Calculated properties

Q: What does r2SCAN ΔSCF give for a Ga atom (neighbours O at 1.84, 1.84 and 1.87 Å; H at 1.55 Å; nearest metal Ga at 2.78 Å; 1.55 Å from the defect) at an O vacancy holding two H (charge 0; as two H on metals; the missing O was bonded to 3 Ga; nearest metals Ga at 1.7 Å, Ga at 1.9 Å, Ga at 2.3 Å, Ga at 3.3 Å and Ga at 3.4 Å) in amorphous Ga-Zn oxide (Ga:Zn = 5:1) (remark: not checked against measurements; a learned potential made the glass)?
A: The Ga 2p core-level shift (CLS) from the mean Ga binding energy in the pristine film is -0.10 eV.

Q: What does PBEsol on rescaled r2SCAN geometries give for an unsupported Ø 1.14 nm nanowire with [110] axial orientation, made of cubic platinum dialuminide in #225 (modeled as a periodic Al16Pt9 cell of 25 atoms)?
A: The density of states at the Fermi level is 0.608 states/(eV atom).

Q: What does LAK on r2SCAN geometries give for an O atom (bonded to 3 Ga; 2.63 Å from the defect) at an O vacancy holding two H (charge 0; as two H on metals; the missing O was bonded to 3 Ga; nearest metals Ga at 1.9 Å, Ga at 1.9 Å, Ga at 2.1 Å, Ga at 3.1 Å and Ga at 3.6 Å) in amorphous InGaO_x (In/Ga = 1/5) (remark: such values missed their lab check; a learned potential made the glass; the sign means little, as η is near 1)?
A: The C_Q (e²qQ/h) of ¹⁷O is 2.63 MHz.

Task: estimate the HSE06 ΔSCF on r2SCAN geometries result for an O atom (neighbours Ga at 1.82 Å (which has 4 O), Ga at 1.83 Å (4 O), Ga at 2.18 Å (5 O); 2.43 Å from the defect) at an O vacancy (charge +2; the missing O was bonded to 3 Ga; nearest metals Ga at 1.9 Å, Ga at 2.1 Å, Ga at 2.4 Å, Ga at 3.5 Å and Ga at 3.5 Å) in amorphous-phase Ga2O3 (remark: not checked against measurements; a learned potential made the glass; without the cell's charged background, about 0.2 eV higher per unit of positive charge).
Answer: O 1s core-level shift (CLS) from the mean O binding energy in the pristine film 0.01 eV

Q: What does binary-encounter-Bethe (BEB) theory on G0W0 levels//ωB97X-D3(BJ) give for gaseous MoCpMe (name: (cyclopentadienyl)(methyl)molybdenum) (remark: not checked against measurements)?
A: The total electron ionization cross section at 50 eV is 22.6 Å², the total electron ionization cross section at 70 eV is 23.2 Å², the total electron ionization cross section at 100 eV is 22.2 Å², the total electron ionization cross section at 200 eV is 17.2 Å², the total electron ionization cross section at 500 eV is 9.94 Å² and the total electron ionization cross section at 1000 eV is 5.99 Å².

Task: estimate the r2SCAN with semicore states result for an O atom (bonded to 2 In and 1 Ga at 1.79 to 2.22 Å) in a-InGaZnO (In:Ga:Zn = 4:1:1) (non-defective cell, melt-quench realization 5) (remark: such values missed their lab check; a learned potential made the glass; the sign means little, as η is near 1).
Answer: C_Q (e²qQ/h) of ¹⁷O -3.69 MHz

Q: What does LAK on r2SCAN geometries give for an O atom (bonded to 1 In, 2 Ga and 1 Zn; to 1 In and 2 Ga without the defect; 3.10 Å from the defect) at an O vacancy with one H 2.3 Å away (charge -1; as H on metal; the missing O was bonded to 1 In and 2 Ga; the metals nearest to the vacant site are Ga at 1.5 Å, Zn at 1.6 Å, Zn at 2.3 Å, Ga at 2.5 Å and Ga at 3.0 Å) in amorphous-phase InGaZnO4 (remark: such values missed their lab check; a learned potential made the glass; metals trap two of the electrons, and in HSE06 such forms are almost never as stable as charge +1)?
A: The C_Q (e²qQ/h) of ¹⁷O is 3.19 MHz.

Task: estimate the r2SCAN+rVV10 result for the etch step O3(g) → O (on 1 S) + O2 (near the surface, with no covalent bond to it) (O3 breaking its O-O bond) on monolayer WS2 (1.39 nm² cell) (remark: its electronic state is in doubt).
Answer: ZPE(product) − ZPE(separated reactants) 0.04 eV

Q: What does LAK on r2SCAN geometries give for a Zn atom (neighbours O at 1.91, 1.91, 2.09 and 2.21 Å; nearest metal Ga at 3.12 Å; 2.15 Å from the defect) at an O vacancy (charge +2; the missing O was bonded to 2 In and 1 Zn; nearest metals Zn at 2.2 Å, In at 2.3 Å, In at 2.4 Å, Zn at 2.7 Å and In at 3.0 Å) in a-InGaZnO (In:Ga:Zn = 3:1:2) (remark: such values missed their lab check; a learned potential made the glass; includes a lasting rearrangement of the glass; the sign means little, as η is near 1)?
A: The ⁶⁷Zn quadrupole coupling C_Q (eQV_zz/h) is 28.6 MHz and the EFG asymmetry parameter η is 0.88.

Task: estimate the r2SCAN on r2SCAN+rVV10 geometries result for a surface F atom (bonded to Al; accepting an H bond from O; 0.1 Å below the adsorbate-free surface's top heavy atom) beside intact adsorbed acetylacetone (enol) on AlN(0001) with a 3:4 ratio of adsorbed F to top-layer Al (surface coverage 1.00 nm⁻²) (remark: the slab has an unscreened polarization field; a bond of the surface opens).
Answer: Bader effective charge of fluorine in the ground state -0.84 e and final-state Bader charge of F, including the core-hole charge -0.03 e

Q: What does DD-PBE0 on HSE06 geometries give for Ca on Sn's site in rutile SnO2 in P42/mnm (charge +1, spin 3/2, about Cs symmetry, nucleus: Sn with 6 O at 2.00 to 2.11 Å, 2.09 Å from the atom with the most spin) (remark: the ground state is unsure)?
A: The N↑ − N↓ in the atom's Voronoi cell is -0.014 electrons.

Task: estimate the r2SCAN result for a Ga atom (bonded to 4 O; 3.08 Å from the defect) at an O vacancy holding two H (charge 0; as two H on metals; the missing O was bonded to 2 Ga and 1 Zn; nearest metals Ga at 1.7 Å, Ga at 2.9 Å, Ga at 3.1 Å, Zn at 3.6 Å and Ga at 3.7 Å) in amorphous GaZnO_x (Ga/Zn = 1/1) (remark: not checked against measurements; a learned potential made the glass; includes a lasting rearrangement of the glass; with the core hole its sign may differ).
Answer: initial-state Ga 1s core-level binding energy shift relative to the Ga average in the defect-free film 0.44 eV and Ga 1s binding energy shift in the initial-state approximation, relative to the same atom without the defect 0.32 eV

Task: estimate the rev-vdW-DF2 result for N2 adsorbed on Ir(111) precovered with 2.9 PF3 per nm² (1.03 nm² cell).
Answer: net adsorbate charge (Bader partitioning of the electron density) -0.17 e, adsorption-induced work function change -0.01 eV and highest harmonic vibrational frequency of the adsorbate 2153 cm^-1

Task: estimate the ωB97M-V//r2SCAN+rVV10 result for the reaction H2S(g) → SH* + H* (dissociative adsorption; SH goes to the Al atom and H to the Sb atom) at two bonded surface atoms (bare Al and bare Sb) on bare AlSb(110) (surface cell area 1.61 nm²) (remark: not checked against measurements).
Answer: adsorption energy of the reactant before it reacts (negative values mean binding) -0.93 eV and ΔE_rxn from the separated reactants to the product -0.80 eV

Q: What does ωB97M-V/C-PCM//B3LYP-D4 give for the reaction of SiF3-N(SiH3)2 (cluster model of silicon nitride) with H2O2 in water that cleaves the Si-N bond of the cluster while leaving the O-O bond of H2O2 intact (associative attack at 1 molar etchant, with 3 more water molecules included explicitly) (remark: this method missed its lab check)?
A: The free energy of the product complex with respect to the isolated reactants at 25 °C is 3.2 kJ/mol.

Q: What does RPBE//r2SCAN+rVV10 give for the reaction N2H4(g) → N2H3* + H* (dissociative adsorption; N2H3 goes to the Ga atom and H to the N atom) at two top atoms that face each other across a trough (bare Ga and bare N) on bare GaN(10-10) (surface cell area 1.32 nm²) (remark: not checked against measurements)?
A: The adsorption energy of the reactant before it reacts (negative values mean binding) is -1.23 eV and the ΔE_rxn from the separated reactants to the product is -1.67 eV.

Task: estimate the PBE0-D3(BJ) on r2SCAN+rVV10 geometries result for the reaction Ti-O + NH3 → Ti-NH2 + H-O of one molecule with one Ti-O bond in vitreous SrTiO3 (at one 1.77 Å bond of the attacked TiO5 unit, selected for low transition-state energy, the leaving O bound to 1 Ti and 3 Sr at 91°, 100° and 147° from the bond) (remark: a learned potential made the glass; the attacked bond doesn't fully break).
Answer: theoretical zone-center band gap of the transition-state supercell 5.53 eV and theoretical Eg(Γ) of the product cell 5.62 eV

Task: estimate the r2SCAN+rVV10 result for a boron interstitial in galena (lead sulfide).
Answer: B–S nearest-neighbour bond length for charge +3 1.97 Å and B–S nearest-neighbour bond length for charge +1 1.91 Å

Task: estimate the r2SCAN with semicore states result for an O atom (bonded to 2 Ga and 1 Zn at 1.83 to 1.94 Å) in a-InGaZnO (In:Ga:Zn = 2:3:1) (non-defective cell, melt-quench realization 6) (remark: such values missed their lab check; a learned potential made the glass).
Answer: C_Q (e²qQ/h) of ¹⁷O 5.46 MHz

Q: What does RPBE on r2SCAN geometries give for solute Co atoms in orthorhombic dinickel silicide in #62 (element-rich limits at μi = μi(pure element) or where a vacancy formation energy reaches zero, other compounds neglected) (remark: not checked against measurements)?
A: The Ni-rich equilibrium activation enthalpy of interstitial diffusion, with its most stable site as the zero of energy is 3.33 eV and the Si-rich equilibrium activation enthalpy of interstitial diffusion, with its most stable site as the zero of energy is 4.10 eV.

Task: estimate the HSE06 result for a palladium interstitial in cuprite cuprous oxide (remark: a lower state may be missing; spin-orbit coupling matters here, and is left out; less sure for a partly filled d or f shell; this method missed its lab check).
Answer: (+/0) thermodynamic transition level above the valence band edge 0.44 eV, (+/0) thermodynamic transition level below the conduction band edge 1.59 eV, (0/-) thermodynamic transition level above the valence band edge 1.69 eV and (0/-) thermodynamic transition level below the conduction band edge 0.34 eV

Task: estimate the ωB97M-V/SMD//B3LYP-D4 result for the cleavage of the Ge–Ge bond in the Ge cluster model Ge(OH)3-GeH3 by aqueous NH2O⁻ (associative attack at 1 molar etchant, with 3 more water molecules included explicitly) (remark: this method missed its lab check; ωB97M-V's barriers for Ge and SiGe are far above those from measured etch rates).
Answer: Δ‡G at 25 °C (greatest increase from the reactants or any preceding local minimum) 84.3 kJ/mol, decadic logarithm of the Eyring–Polanyi rate per bond in s⁻¹ at 25 °C with etchant at 1 mol dm⁻³ -2.0 and log10 k_Eyring (second order, per bond, k in L mol⁻¹ s⁻¹, dilute limit, 25 °C) -1.1

Q: What does binary-encounter-Bethe (BEB) theory on Hartree-Fock orbitals with an ωB97M-V threshold give for gaseous Mg(OAc)2 (name: bis(acetato)magnesium) (remark: not checked against measurements)?
A: The Maxwellian electron-impact ionization rate coefficient at Te = 2 eV is 1.4e-16 m³/s and the Maxwellian electron-impact ionization rate coefficient at Te = 3 eV is 1.6e-15 m³/s.

Q: What does rev-vdW-DF2 give for Al(CH3)3 adsorbed on (111)-oriented, Al/Sc-terminated Al3Sc after prior adsorption of 8.6 CH3 per nm² (1.16 nm² surface supercell)?
A: The net adsorbate charge (Bader partitioning of the electron density) is -0.03 e, the adsorption-induced work function change is 0.30 eV and the highest harmonic vibrational frequency of the adsorbate is 2996 cm^-1.